DFT results

Calculations on SbAs2P (Pm, no. 6) (T/K = 600) with r2SCAN+rVV10 yield a median velocity of phonons carrying heat along the best-conducting direction of 1.7 km/s and a median lifetime of heat-carrying phonons along the direction of highest thermal conductivity of 5.8 ps. With r2SCAN+rVV10, we obtain for InAlS3 (Cmc2_1, no. 36) (T/K = 300) a median speed of heat-carrying phonons along the lowest-κ direction of 1.7 km/s and a median phonon scattering time for heat-carrying modes in the direction of poorest heat conduction of 83 ps. With r2SCAN+rVV10, we obtain for CsHoZnSe3 (Cmcm, no. 63) (T/K = 600) a median velocity of phonons carrying heat along the best-conducting direction of 1.3 km/s and a median lifetime of heat-carrying phonons along the direction of highest thermal conductivity of 4.4 ps. Calculations on NbS2Cl2 (C2/m, no. 12) (T/K = 600) with r2SCAN+rVV10 yield a median speed of heat-carrying phonons along the lowest-κ direction of 1.5 km/s and a median phonon scattering time for heat-carrying modes in the direction of poorest heat conduction of 14 ps. With r2SCAN+U, we obtain for NiAu2F8 (P21/c) (at 600 K) a median speed of heat-carrying phonons along the lowest-κ direction of 0.94 km/s and a median phonon scattering time for heat-carrying modes in the direction of poorest heat conduction of 3.9 ps. Calculations on TeSe5 (C2, no. 5) (T/K = 600) with r2SCAN+rVV10 yield a median speed of heat-carrying phonons along the lowest-κ direction of 1.0 km/s and a median phonon scattering time for heat-carrying modes in the direction of poorest heat conduction of 3.7 ps. Calculations on HT-lithium cobalt dioxide (T/K = 300) with r2SCAN+U yield a median speed of heat-carrying phonons along the lowest-κ direction of 3.4 km/s and a median phonon scattering time for heat-carrying modes in the direction of poorest heat conduction of 13 ps. With r2SCAN, we obtain for SrP8N14 (Cmcm, no. 63) (T/K = 600) a median velocity of phonons carrying heat along the best-conducting direction of 3.6 km/s and a median lifetime of heat-carrying phonons along the direction of highest thermal conductivity of 2.7 ps. Calculations on vanadium hemicarbide (P-3m1, no. 164) (T/K = 300) with r2SCAN yield a median speed of heat-carrying phonons along the lowest-κ direction of 3.3 km/s and a median phonon scattering time for heat-carrying modes in the direction of poorest heat conduction of 31 ps. Calculations on LiVO2 (C2/m, no. 12) (T/K = 300) with r2SCAN+U yield a median speed of heat-carrying phonons along the lowest-κ direction of 2.8 km/s and a median phonon scattering time for heat-carrying modes in the direction of poorest heat conduction of 5.1 ps. With r2SCAN, we obtain for beta′-molybdic anhydride (T/K = 300) a median speed of heat-carrying phonons along the lowest-κ direction of 2.0 km/s and a median phonon scattering time for heat-carrying modes in the direction of poorest heat conduction of 3.4 ps. Calculations on HfSnS3 (Pnma, no. 62) (T/K = 300) with r2SCAN+rVV10 yield a median velocity of phonons carrying heat along the best-conducting direction of 1.6 km/s and a median lifetime of heat-carrying phonons along the direction of highest thermal conductivity of 7.3 ps. Calculations on Zr2SeS3 (Pmn2_1, no. 31) (T/K = 300) with r2SCAN+rVV10 yield a median speed of heat-carrying phonons along the lowest-κ direction of 1.6 km/s and a median phonon scattering time for heat-carrying modes in the direction of poorest heat conduction of 47 ps. With r2SCAN+U, we obtain for NiVO4 (C2/m, no. 12) (T/K = 600) a median speed of heat-carrying phonons along the lowest-κ direction of 2.2 km/s and a median phonon scattering time for heat-carrying modes in the direction of poorest heat conduction of 5.5 ps. Calculations on BaBe2(BO3)2 (Fddd, no. 70) (T/K = 300) with r2SCAN yield a median velocity of phonons carrying heat along the best-conducting direction of 2.9 km/s and a median lifetime of heat-carrying phonons along the direction of highest thermal conductivity of 1.7 ps. With r2SCAN+U+rVV10, we obtain for NiAl2Cl8 (C2/c) (at 300 K) a median velocity of phonons carrying heat along the best-conducting direction of 1.8 km/s and a median lifetime of heat-carrying phonons along the direction of highest thermal conductivity of 4.4 ps. With r2SCAN+rVV10, we obtain for BiAuO3 (Pnma, no. 62) (T/K = 600) a median speed of heat-carrying phonons along the lowest-κ direction of 1.1 km/s and a median phonon scattering time for heat-carrying modes in the direction of poorest heat conduction of 8.3 ps. Calculations on La3ONSe2 (C2/m) (at 600 K) with r2SCAN yield a median speed of heat-carrying phonons along the lowest-κ direction of 1.4 km/s and a median phonon scattering time for heat-carrying modes in the direction of poorest heat conduction of 5.5 ps. Calculations on samarium oxide bromide (P4/nmm, no. 129) (T/K = 600) with r2SCAN+rVV10 yield a median speed of heat-carrying phonons along the lowest-κ direction of 1.1 km/s and a median phonon scattering time for heat-carrying modes in the direction of poorest heat conduction of 3.3 ps. With r2SCAN+U, we obtain for MnAlF5 (C2/c, no. 15) (T/K = 300) a median velocity of phonons carrying heat along the best-conducting direction of 2.3 km/s and a median lifetime of heat-carrying phonons along the direction of highest thermal conductivity of 0.57 ps. Calculations on hafnium tritelluride (P2_1/m, no. 11) (T/K = 300) with r2SCAN+rVV10 yield a median speed of heat-carrying phonons along the lowest-κ direction of 0.99 km/s and a median phonon scattering time for heat-carrying modes in the direction of poorest heat conduction of 74 ps. With r2SCAN+rVV10, we obtain for aluminium monotelluride (P6_3/mmc, no. 194) (T/K = 300) a median speed of heat-carrying phonons along the lowest-κ direction of 0.80 km/s and a median phonon scattering time for heat-carrying modes in the direction of poorest heat conduction of 65 ps. Calculations on Rb2CrF5 (Pnma, no. 62) (T/K = 300) with r2SCAN+U yield a median speed of heat-carrying phonons along the lowest-κ direction of 1.6 km/s and a median phonon scattering time for heat-carrying modes in the direction of poorest heat conduction of 4.7 ps. With r2SCAN, we obtain for SrPbCdO2Br2 (Cm) (at 300 K) a median speed of heat-carrying phonons along the lowest-κ direction of 1.1 km/s and a median phonon scattering time for heat-carrying modes in the direction of poorest heat conduction of 12 ps.